interstitial Ru in a-SiCN:H with 39 at.% H, average of the lowest-energy sites of the cells by DD-PBE0 on r2SCAN geometries (remark: not checked against measurements; the glass is a bond-switching model) => (2+/+) double donor level above the valence band 1.74 eV, (+/0) donor level above the valence band 2.28 eV, (0/−) acceptor level above the valence band 3.82 eV
H interstitial inside the layer of free-standing monolayer 2H-MoS2 by HSE06 (remark: the same atoms are lower as another defect; such values missed their lab check) => (+/0) donor level above the valence band 1.48 eV, (+/0) donor level below the conduction band 0.74 eV, CTL (+1/0) w.r.t. vacuum -4.90 eV
N on O's site in amorphous In-Ga-Zn oxide (In:Ga:Zn = 1:1:4), at an O site originally bonded to Ga at 1.82 Å, Zn at 1.89 Å, Zn at 1.92 Å by r²SCAN (remark: a learned potential made the glass; not checked against measurements, and a related check on crystals missed; one site in one model; in a larger cell the conduction band may take its electrons) => (+/−) transition level above the valence band 0.66 eV
Al interstitial in a-La2Si2O7, average of the lowest-energy sites of the cells by HSE06 on r2SCAN geometries (remark: not checked against measurements; a learned potential made the glass) => (3+/+) transition level above the valence band 4.32 eV
quartz (O2Si) (P3221, trigonal), Os_Si, total magnetic moment 2 μB for q = 0 and 3 μB for q = -1, metastable configuration at q = 0 by r²SCAN (remark: this method missed its lab check) => (0/−) acceptor level above the valence band 3.82 eV, (0/−) acceptor level below the conduction band 2.79 eV
zinc-blende BP (F-43m), Sb on B's site by G₀W₀@r2SCAN + r2SCAN relaxation energies (remark: not converged with the cell's size; not checked against measurements) => (+/0) donor level above the valence band 1.70 eV
C (Fd-3m, cubic), Ni_C, overall spin moment 1 μB when the defect charge is +1, 2 μB when it is 0 by HSE06 (remark: the spin is unsure) => (+/0) donor level above the valence band 1.39 eV, (+/0) donor level below the conduction band 3.91 eV
HfO2 (P42/nmc), interstitial Ni by r2SCAN with HSE06 band edges (remark: a lower state may be missing; less sure for a partly filled d or f shell; the host's gap may be too narrow) => (2+/+) double donor level above the valence band 3.59 eV, (2+/+) double donor level below the conduction band 2.77 eV, (+/0) donor level above the valence band 4.67 eV, (+/0) donor level below the conduction band 1.69 eV, (0/2−) transition level above the valence band 4.89 eV, (0/2−) transition level below the conduction band 1.48 eV
2H-AlN, Mn_Al, most stable configuration of each charge state by r²SCAN (remark: not checked against measurements) => (+/0) donor level above the valence band 1.22 eV, d(E_T − E_V)/dp, +1/0 level 11 meV/GPa, linear pressure coefficient of E_CBM − ε(+1/0) 31 meV/GPa
P on S's site in free-standing monolayer 1T-SnS2 by rev-vdW-DF2 (remark: such values missed their lab check) => (2+/+) double donor level above the valence band -0.55 eV, (2+/+) double donor level below the conduction band 2.03 eV, CTL (+2/+1) w.r.t. vacuum -7.49 eV, (+/−) transition level above the valence band 0.83 eV, (+/−) transition level below the conduction band 0.65 eV, CTL (+1/-1) w.r.t. vacuum -6.12 eV
W_ad on free-standing ML 2H-WTe2 by rev-vdW-DF2 (remark: the same atoms are lower as another defect; such values missed their lab check) => (+/0) donor level above the valence band 0.27 eV, (+/0) donor level below the conduction band 0.83 eV, CTL (+1/0) w.r.t. vacuum -4.63 eV
alpha-TeO2 (P41212), Nb on Te's site by G₀W₀@r2SCAN + r2SCAN relaxation energies (remark: less sure for a partly filled d or f shell; the host's gap may be too narrow; not converged with the cell's size; not checked against measurements) => (+/−) transition level above the valence band 2.79 eV
added molybdenum atom in amorphous SiOₓ at x = 1.5, average of the lowest-energy sites of the cells by r2SCAN+rVV10 on r2SCAN geometries (remark: not checked against measurements; the glass is a bond-switching model; inside a band) => (2+/+) double donor level above the valence band -0.37 eV
monoclinic O2Zr, F_i, total magnetic moment 2 μB for q = +1 and 1 μB for q = 0, metastable configuration at q = +1 by DD-r2SCAN (remark: the same atoms are lower as another defect; the host itself traps this carrier about as well) => (+/0) donor level above the valence band 0.66 eV, (+/0) donor level below the conduction band 5.35 eV
ordered In0.125Al0.875N (Cm, monoclinic), B_In, atomically ordered alloy by HSE06 (remark: a charge may not be stable; the host's gap may be too narrow) => (2+/0) transition level above the valence band 0.03 eV, (2+/0) transition level below the conduction band 4.52 eV
N on Se's site in free-standing monolayer WSSe (Janus 2H) by r2SCAN+rVV10 + SOC (remark: such values missed their lab check) => (+/0) donor level above the valence band -0.36 eV, (+/0) donor level below the conduction band 1.94 eV, CTL (+1/0) w.r.t. vacuum -5.79 eV, (0/−) acceptor level above the valence band 0.58 eV, (0/−) acceptor level below the conduction band 1.00 eV, CTL (0/-1) w.r.t. vacuum -4.85 eV
ordered In0.75Al0.25As (P-43m, cubic), Ti_Al, atomically ordered alloy by r2SCAN+rVV10 with HSE06 band edges (remark: spin-orbit coupling matters here, and is left out; less sure for a partly filled d or f shell; this method missed its lab check) => (+/0) donor level above the valence band 0.80 eV, (+/0) donor level below the conduction band 0.24 eV
interstitial oxygen in amorphous indium gallium zinc oxide (In:Ga:Zn = 2:3:1), peroxide when q = 0, with d(O–In) = 2.10, 2.13 Å for one O, d(O–Ga) = 1.91 Å and d(O–In) = 2.33 Å for the other by HSE06 (relaxed in HSE06) (remark: a learned potential made the glass; not checked against measurements, and a related check on crystals missed; one site in one model) => (0/2−) transition level above the valence band 1.74 eV
an adatom of Cu on free-standing monolayer 2H-WS2 by HSE06 (remark: such values missed their lab check) => (+/0) donor level above the valence band 1.57 eV, (+/0) donor level below the conduction band 0.79 eV, CTL (+1/0) w.r.t. vacuum -4.54 eV, (0/−) acceptor level above the valence band 2.60 eV, (0/−) acceptor level below the conduction band -0.24 eV, CTL (0/-1) w.r.t. vacuum -3.51 eV
Al2MgO4 spinel, Cl_i by DD-RSH-CAM (remark: a lower state may be missing; not converged with the cell's size; the host's gap may be too wide; the guest may have taken a host atom's site; this method missed its lab check) => (+/0) donor level above the valence band 4.76 eV, (+/0) donor level below the conduction band 4.47 eV, (0/−) acceptor level above the valence band 5.07 eV, (0/−) acceptor level below the conduction band 4.17 eV
cubic O3Y2 (Ia-3, cubic), Pd_Y, site 8a, first coordination shell 6 × O, average site–O distance 2.28 Å by HSE06 (remark: less sure for a partly filled d or f shell; the host's gap may be too narrow) => (2−/3−) triple acceptor level above the valence band 4.16 eV, (2−/3−) triple acceptor level below the conduction band 1.50 eV
zinc-blende CdS (F-43m), interstitial B by DD-RSH-CAM (remark: a lower state may be missing; this method missed its lab check) => (3+/+) transition level above the valence band 1.96 eV, (3+/+) transition level below the conduction band 0.72 eV, (+/0) donor level above the valence band 2.61 eV, (+/0) donor level below the conduction band 0.07 eV
beta-Si3N4 (P63/m), As on N's site, in its lowest form at each charge by r²SCAN (remark: its two charges lie on unlike sites or axes; not checked against measurements) => (2+/0) transition level above the valence band 1.00 eV, d(E_T − E_V)/dp, +2/0 level -8 meV/GPa, linear pressure coefficient of E_CBM − ε(+2/0) 22 meV/GPa
Cr interstitial inside the layer of free-standing monolayer 2H-MoTe2 by r2SCAN+rVV10 (remark: such values missed their lab check) => (2+/+) double donor level above the valence band -0.36 eV, (2+/+) double donor level below the conduction band 1.53 eV, CTL (+2/+1) w.r.t. vacuum -5.43 eV, (+/0) donor level above the valence band 0.34 eV, (+/0) donor level below the conduction band 0.84 eV, CTL (+1/0) w.r.t. vacuum -4.74 eV